Calculations on the Sc_Ga–N_i center in wurtzite GaN (charge 0, spin 1/2, about C1 symmetry, nucleus: Ga with 4 N at 1.91 to 1.95 Å, 2.54 Å from the atom with the most spin) with HSE06 hybrid DFT (remark: the isotropic part lacks core polarization) yield a ⁶⁹Ga principal hyperfine coupling constant (smallest in magnitude) of 154 MHz, a middle principal value of A(⁶⁹Ga) by magnitude of 156 MHz and a ⁶⁹Ga A-tensor eigenvalue of largest magnitude of 210 MHz.
With HSE06 hybrid DFT, we obtain for C_i in monoclinic Ga2O3 (charge +1, spin 1/2, about C1 symmetry, nucleus: Ga with 6 O at 1.92 to 2.07 Å, 2.68 Å from the atom with the most spin) (remark: this charge is never the stable one; the isotropic part lacks core polarization) a ⁶⁹Ga principal hyperfine coupling constant (smallest in magnitude) of 190 MHz, a middle principal value of A(⁶⁹Ga) by magnitude of 190 MHz and a ⁶⁹Ga A-tensor eigenvalue of largest magnitude of 207 MHz.